Calculated properties

formula, case, theory, remark, reverse activation barrier from the adsorbed product [eV]
reaction cyclo[CCCHCHCH]* → CHCHCHCC* on Al-terminated RuAl(100) precovered with 5.6 Cl per nm², 1.07 nm² cell, optB88-vdW//rev-vdW-DF2, the same calculation in rev-vdW-DF2 missed its lab check on clean surfaces' barriers; the surface itself rearranges; the search may have missed a lower arrangement of the layer, 0.76